r2SCAN+rVV10 run on orthorhombic Sc2 Se2 Te1 [Immm, orthorhombic], neutral point defect v_Te, Te-rich finished: formation energy before relaxation = 3.72 eV
r2SCAN run on tetragonal Be1 P2 [P41212, tetragonal], neutral point defect v_Be, Be-rich finished: formation energy before relaxation = 3.83 eV, change in net magnetic moment = 2 μB
r2SCAN run on orthorhombic Al1 Cu1 S1 Se1 [I212121, orthorhombic], neutral point defect v_Al, Al-rich finished: formation energy before relaxation = 4.49 eV
r2SCAN run on CrB-type YGe [Cmcm], neutral Ge vacancy, Ge-rich finished: formation energy before relaxation = 2.63 eV
r2SCAN run on famatinite (Cu3SbS4), neutral point defect v_S, S-rich finished: formation energy before relaxation = 1.98 eV, change in net magnetic moment = 0.0 μB
r2SCAN run on triclinic Na1 Nd1 O8 S2 [P-1, triclinic], neutral point defect v_S, site 2i at 0.13 0.32 0.79, S-rich finished: formation energy before relaxation = 14.93 eV, ΔM_tot (excluding 4f moments) = 0.0 μB
r2SCAN+rVV10 run on CdIn4As4Se [R3m], neutral Se vacancy, Se-rich finished: formation energy before relaxation = 3.24 eV, change in net magnetic moment = 0.0 μB
r2SCAN+U run on Ni2GaO4 [Fd-3m], neutral O vacancy, O-rich finished: formation energy before relaxation = 3.38 eV, change in net magnetic moment = 2 μB
r2SCAN run on cubic La1 O6 Y3 [Ia-3, cubic], neutral point defect v_La, La-rich finished: formation energy before relaxation = 14.61 eV, change in net magnetic moment = 1 μB
r2SCAN run on cubic Au5 Ca1 [F-43m, cubic], neutral point defect v_Ca, Ca-rich finished: formation energy before relaxation = 3.42 eV
r2SCAN run on tetragonal Bi2 Cu2 O2 S1 Se1 [P4mm, tetragonal], neutral point defect v_S, S-rich finished: formation energy before relaxation = 3.03 eV, change in net magnetic moment = 0.0 μB
r2SCAN run on LaTa3O9 [Pnma], neutral O vacancy, site 8d at 0.03 0.03 0.16, O-rich finished: formation energy before relaxation = 6.22 eV, change in net magnetic moment = 0.0 μB
r2SCAN run on orthorhombic B1 C2 Nb4 [Cmcm, orthorhombic], neutral point defect v_Nb, site 8f at 0 0.27 0.62, Nb-rich finished: formation energy before relaxation = 4.86 eV, change in net magnetic moment = 0.0 μB
r2SCAN run on Au3Zn [Cmce], neutral Au vacancy, site 8e at 0.25 0.25 0.25, Au-rich finished: formation energy before relaxation = 0.58 eV
r2SCAN run on MnCoP [Pnma], neutral Mn vacancy, Mn-rich finished: formation energy before relaxation = 1.48 eV, change in net magnetic moment = -2.9 μB
r2SCAN run on rhombohedral Al1 B6 Bi1 O18 Sr6 [R-3, rhombohedral], neutral point defect v_Al, Al-rich finished: formation energy before relaxation = 14.47 eV, change in net magnetic moment = 1 μB
r2SCAN run on hexagonal Ga3 Ge2 Mn1 Sc3 [P-62m, hexagonal], neutral point defect v_Sc, Sc-rich finished: formation energy before relaxation = 2.60 eV, change in net magnetic moment = 0.6 μB
r2SCAN+rVV10 run on orthorhombic PdS2, neutral point defect v_S, S-rich finished: formation energy before relaxation = 2.32 eV, change in net magnetic moment = 0.0 μB
r2SCAN run on Ta2S3 [P6322], neutral S vacancy, S-rich finished: formation energy before relaxation = 4.33 eV, change in net magnetic moment = 0.0 μB
r2SCAN run on rhombohedral K1 P3 Zn4 [R-3m, rhombohedral], neutral point defect v_K, K-rich finished: formation energy before relaxation = 1.96 eV
r2SCAN+rVV10 run on tetragonal Ga2 Se2 Te1 [I41md, tetragonal], neutral point defect v_Se, Se-rich finished: formation energy before relaxation = 3.40 eV, change in net magnetic moment = 0.0 μB
r2SCAN+rVV10 run on tetragonal ordered AlSb0.5P0.5 [I-42d, tetragonal], neutral point defect v_Sb, Sb-rich finished: formation energy before relaxation = 4.51 eV, change in net magnetic moment = 1 μB
r2SCAN+rVV10 run on hexagonal GeSb2Te4 [R-3m], neutral Ge vacancy, Ge-rich finished: formation energy before relaxation = 0.05 eV, change in net magnetic moment = 0.0 μB
r2SCAN run on triclinic Ge7 Si25 [P1, triclinic], neutral point defect v_Si, site 1a at 0.5 0.5 0.25, Si-rich (remark: ends as Ge on Si's site beside a vacancy of Ge) finished: formation energy before relaxation = 4.03 eV, change in net magnetic moment = 0.0 μB
r2SCAN run on Bi2O2Se [I4/mmm], neutral Se vacancy, Se-rich finished: formation energy before relaxation = 2.27 eV, change in net magnetic moment = 0.0 μB
r2SCAN run on tetragonal Ag1 Ga1 Mg2 S4 [I-42m, tetragonal], neutral point defect v_S, S-rich finished: formation energy before relaxation = 4.29 eV, change in net magnetic moment = 0.0 μB
r2SCAN run on hexagonal B2 Ba3 O12 Ti3 [P-62m, hexagonal], neutral point defect v_O, site 3f at 0.74 0 0, O-rich finished: formation energy before relaxation = 6.16 eV, change in net magnetic moment = 0.0 μB
r2SCAN+rVV10 run on orthorhombic Hf1 Te5 [Cmcm, orthorhombic], neutral point defect v_Hf, Hf-rich finished: formation energy before relaxation = 5.14 eV
r2SCAN run on CoNi3Si4 [P21/m], neutral Co vacancy, Co-rich finished: formation energy before relaxation = 2.14 eV, change in net magnetic moment = 0.0 μB
r2SCAN+rVV10 run on triclinic C14H13N5OZn [P-1, triclinic], neutral point defect v_O, O-rich finished: formation energy before relaxation = 4.66 eV, change in net magnetic moment = 0.0 μB
r2SCAN run on tetragonal Be3 O4 Zn1 [I-42m, tetragonal], neutral point defect v_O, O-rich finished: formation energy before relaxation = 6.95 eV, change in net magnetic moment = 0.0 μB
r2SCAN run on alpha-Ga4GeO8, neutral point defect v_Ga, site 4i at 0.46 0 0.28, Ga-rich finished: formation energy before relaxation = 10.30 eV, change in net magnetic moment = 1 μB